rhombohedral V₂CS₂ (#166), Bi(S) center, 1 in 14 by vdW-DF-cx (remark: doubtful: it includes the strain energy of another functional's geometry) => ΔE_sub 1.17 eV
alpha-zinc orthovanadate, Fe(V) center, 1 in 4 by PBEsol => ΔE_sub 5.71 eV
ordered GaSe₀.₅S₀.₅, Bi(Se) center in a sheet, 1 in 8 by PET-OMat-S (machine-learned potential) => ΔE_sub 2.09 eV
orthorhombic La₂Rh₄GaSn₃ (#21), Bi(Sn) center (4-fold site), 1 in 9 by MACE-MPA-0 (machine-learned potential) => ΔE_sub 0.60 eV
V5BGe3 (P63/mcm), C substituting for B, 1 in 4 by LDA (remark: doubtful: it includes the strain energy of another functional's geometry) => ΔE_sub 0.35 eV
cubic ScCu₅ (#216), Ta(Sc) center, 1 in 4 by HSE06 => ΔE_sub 1.85 eV
Ti5Se4 (I4/m), Si substituting for Ti (12-fold site), 1 in 15 by PBEsol => ΔE_sub 1.02 eV
rhombohedral ordered Cd₀.₄Zn₀.₆Te (#160), Se(Te) center (site 4 of 5), 1 in 20 by PBEsol => ΔE_sub -0.27 eV
tetragonal Mg₂SiO₄ (magnesium orthosilicate) (#141), As(Mg) center, 1 in 8 by PBEsol => ΔE_sub 6.89 eV
trigonal Pd₄Ag₅Sn₃ (#156), Bi(Sn) center (next to 6 Ag and 6 Sn), 1 in 12 by r2SCAN+rVV10 (remark: doubtful) => ΔE_sub 0.32 eV
tetragonal Pd₂CuAl₄ (#123), In(Al) center, 1 in 16 by MACE-MPA-0 (machine-learned potential) => ΔE_sub 0.80 eV
monoclinic ordered InP₀.₅Sb₀.₅ (#6), Cd(In) center (site 4 of 6), 1 in 12 by r2SCAN+rVV10 (remark: doubtful) => ΔE_sub 0.58 eV
Sn3S3Se2Te (P1), Bi substituting for Te, 1 in 4 by PET-OMat-S+D3(BJ) (machine-learned potential) => ΔE_sub 0.34 eV
SrAl2P2 (P63/mmc), Si substituting for Al, 1 in 12 by HSE06 (remark: doubtful: it includes the strain energy of another functional's geometry) => ΔE_sub 1.55 eV
rhombohedral V₂Mo₂Al₃ (#166), W(Mo) center, 1 in 8 by PET-OMat-S (machine-learned potential) => ΔE_sub 0.29 eV
trigonal In₂Ga₂P₃Sb (#156), Si(P) center (site 1 of 3), 1 in 12 by MS-B86bl (remark: doubtful) => ΔE_sub 1.27 eV
La4Ni3O8 (I4/mmm), Fe substituting for Ni (site 1 of 2), 1 in 6 by vdW-DF-C09 (remark: doubtful: it includes the strain energy of another functional's geometry) => ΔE_sub -0.05 eV
cubic V₆RhGa (#200), Ag(Rh) center, 1 in 4 by r2SCAN+rVV10 => ΔE_sub 2.72 eV
monoclinic GeS₂O₈ (#12), P(O) center (site 2 of 3), 1 in 24 by PBEsol+D3(BJ) (remark: doubtful: it includes the strain energy of another functional's geometry) => ΔE_sub 4.89 eV
monoclinic arsenic tritelluride, Al(As) center (3-fold site), 1 in 12 by HSE06+D3(BJ) => ΔE_sub -0.72 eV
tetragonal ZrS (zirconium monosulfide) (#129), N(S) center, 1 in 16 by SevenNet-l3i5 (machine-learned potential) => ΔE_sub -0.65 eV
Ti3AlC (R-3m), Pd substituting for Al, 1 in 7 by r2SCAN+rVV10 (remark: doubtful: it includes the strain energy of another functional's geometry) => ΔE_sub -0.10 eV
tetragonal La₄Si₂Sb (#122), Bi(Si) center, 1 in 8 by PBEsol => ΔE_sub -0.68 eV
tetragonal Fe₂B (diiron boride) (#140), Pd(Fe) center, 1 in 16 by PET-OMat-S (machine-learned potential) => ΔE_sub 1.02 eV
orthorhombic Ge₉Si₅ (#44), B(Ge) center (site 1 of 9), 1 in 18 by SevenNet-l3i5 (machine-learned potential) => ΔE_sub 0.74 eV
monoclinic Be₂Zn₄SeTe₅ (#8), Li(Zn) center (site 4 of 4), 1 in 12 by HSE06 => ΔE_sub 0.31 eV
GaN (gallium(III) nitride), Mo(Ga) center, 1 in 18 by r2SCAN => ΔE_sub 3.76 eV
rhombohedral InGaZnO₄ (IGZO) (#160), Nb(In) center, 1 in 4 by r2SCAN+rVV10 => ΔE_sub -0.40 eV
3R beta-CuCNS (#160), Ru(Cu) center, 1 in 8 by PET-OMat-S (machine-learned potential) => ΔE_sub 2.45 eV
VRh (P4/mmm), Co substituting for Rh, 1 in 16 by HSE06 (remark: doubtful: the cells may differ in a second way, such as a distortion that only some of them made, so their differences needn't come from the stated change) => ΔE_sub 1.10 eV
tetragonal Fe₄Pd₅ (#139), Cr(Fe) center, 1 in 12 by PBEsol (remark: doubtful: the result may have an error that comes from the set-up or the analysis) => ΔE_sub 0.81 eV
monoclinic Ag₄HgGe₂S₇ (#9), Pt(Ag) center (site 4 of 4), 1 in 8 by HSE06 (remark: doubtful: it includes the strain energy of another functional's geometry) => ΔE_sub 1.44 eV